Formula & Symmetry & Method & Result \\
\hline
OsSbTe & P21/c & r2SCAN+rVV10 & r2SCAN phonon thermal conductivity in the a direction at 300 K from Boltzmann transport theory 21.75 W m-1 K-1; r2SCAN lattice thermal conductivity κ_L in the b direction at 300 K from the phonon Boltzmann equation 22.22 W m-1 K-1; lattice thermal conductivity κ_L in the c direction at 300 K from the phonon BTE with the r2SCAN functional 23.54 W m-1 K-1; MFP below which phonons contribute 50% of κ_lat at 300 K (r²SCAN, BTE) 98.3 nm; average lattice thermal conductivity κ_L at 300 K without isotope scattering (Boltzmann transport equation, r2SCAN) 23.46 W m-1 K-1; four-phonon scattering rate of heat-carrying phonons normalized to their total rate at 300 K (Boltzmann equation, r2SCAN functional) 3.4 % \\
ZrPd2 & I4/mmm & r2SCAN & volume 17 Å³/atom \\